DFT results

Compound	Case	Functional	Remark	Result
a-InZnO (In:Zn = 1:5)	O atom (bonded to 4 Zn; 3.59 Å from the defect) at interstitial H (charge +1; as a hydroxyl; nearest metals Zn at 2.4 Å, Zn at 2.4 Å, Zn at 2.5 Å, Zn at 2.6 Å and Zn at 2.7 Å)	r²SCAN	not checked against measurements; a learned potential made the glass; includes a lasting rearrangement of the glass; without the cell's charged background, about 0.2 eV higher per unit of positive charge; with the core hole its sign may differ	initial-state O 1s core-level binding energy shift relative to the O average in the defect-free film -0.06 eV; initial-state chemical shift of the O 1s XPS binding energy from the same atom's defect-free value -0.06 eV
Co(0001) (clean surface)	C atom (bonded to 3 H and C) of intact adsorbed Pt(MeCp)Me3, 1.19 nm⁻² coverage	r²SCAN+rVV10	at best metastable, as a reacted form is lower	min. C-H bond distance 1.09 Å; largest bonded C–H distance 1.10 Å; d_C-C 1.49 Å; height above the topmost non-hydrogen atom of the adsorbate-free surface 3.4 Å